According to r²SCAN+rVV10, Y3Te4 in C2/m has a states at the Fermi level of 0.31 per eV per atom.

At the r²SCAN level, La₃BC₂Br₂ in Pnma, no. 62 shows a states at the Fermi level of 0.16 per eV per atom.

According to r²SCAN, YSc2ZnO in P4/mmm has a states at the Fermi level of 0.42 per eV per atom.

At the r²SCAN level, CaLaMg17 in R3m shows a states at the Fermi level of 0.42 per eV per atom.

At the r²SCAN+rVV10 level, Bi₂Ag₂Ca in Cmcm, no. 63 shows a states at the Fermi level of 0.45 per eV per atom.

According to r²SCAN, Ca4IrCu in C2/c has a states at the Fermi level of 0.51 per eV per atom.

According to r²SCAN, IrRhFe₆ in P4/mmm, no. 123 has a states at the Fermi level of 0.31 per eV per atom.

According to r²SCAN, GaMg₃Ba in P2₁/m, no. 11 has a states at the Fermi level of 0.54 per eV per atom.